Calculated properties

| Formula | Space group | Case | Theory | Remark | ν<sub>res</sub>, lowest resonant scattering frequency of phonons, sharp or broad, from phase shifts [THz] |
|---|---|---|---|---|---|
| zinc-blende AlP | F-43m | In on Al's site, neutral | r2SCAN + T-matrix | not checked against measurements | 2.5 |
| beta-Si3N4 | P63/m | Cd on Si's site, charge -2 | r2SCAN + T-matrix | not checked against measurements; the defect's scattering is probably a little low; a charged defect's resonance can depend on the cell's size; this method makes the pure crystal's conductivity far too high | 2.6 |
| wurtzite ZnO | P6<sub>3</sub>mc | point defect Pt<sub>Zn</sub>, neutral, 2 unpaired electrons, Pt relaxed off the site | PBEsol (partly with r2SCAN force constants) + T-matrix | not checked against measurements; leaves out scattering by the defect's spin or reorientation; sensitive to a small gap between the defect's levels | 0.97 |
| zinc-blende GeSi | F-43m | point defect Fe<sub>Ge</sub>, ordered model, charge -1, 1 unpaired electron | HSE06 (partly with r2SCAN force constants) + T-matrix | not checked against measurements; leaves out scattering by the defect's spin or reorientation; rough, as its electronic state depends on the k-points; the real, disordered material conducts heat much less well | 1.4 |
| wurtzite AlN | - | point defect Na<sub>i</sub>, charge +1 | PBEsol (partly with r2SCAN force constants) + T-matrix | not checked against measurements; the defect's scattering is probably a little low; a charged defect's resonance can depend on the cell's size | 6.7 |
| monoclinic HfO2 | P21/c | As on O's site, threefold O site, charge +1, As relaxed off the site, like an interstitial beside a vacancy | r2SCAN + T-matrix | not checked against measurements; the defect's scattering is probably a little low; a charged defect's resonance can depend on the cell's size; the host's anharmonic force constants fit less well than usual | 2.0 |
| diamond cubic Si | - | point defect Li<sub>Si</sub>, charge -1, 2 unpaired electrons | r2SCAN + T-matrix | not checked against measurements; leaves out scattering by the defect's spin or reorientation; rough, as its electronic state depends on the k-points; rough, as an atom is too loosely held to be harmonic | 1.2 |
| ZnInGaO<sub>4</sub> (zinc indium gallium oxide) | R3m | point defect Er<sub>Zn</sub>, ordered model, charge +1 | PBEsol (partly with r2SCAN force constants) + T-matrix | not checked against measurements; the defect's scattering is probably a little low; a charged defect's resonance can depend on the cell's size; the real, disordered material conducts heat much less well | 2.3 |
| diamond (C) | - | point defect Sb<sub>C</sub>, charge +1 | r2SCAN + T-matrix | not checked against measurements | 6.7 |
| argutite (GeO<sub>2</sub>) | - | point defect Ga<sub>Ge</sub>, charge -1 | HSE06 (partly with r2SCAN force constants) + T-matrix | not checked against measurements; the defect's scattering is probably a little low; a charged defect's resonance can depend on the cell's size | 9.3 |
| zinc-blende GaSb | - | point defect Si<sub>Sb</sub>, charge -1 | PBEsol (partly with r2SCAN force constants) + T-matrix | not checked against measurements; the defect's scattering is probably a little low; a charged defect's resonance can depend on the cell's size; the host's gap nearly or wholly closes in this functional | 2.4 |
| zinc-blende BP | F-43m | point defect Sn<sub>B</sub>, charge +1 | HSE06 (partly with r2SCAN force constants) + T-matrix | not checked against measurements; from a small supercell, whose images affect the defect strongly | 3.7 |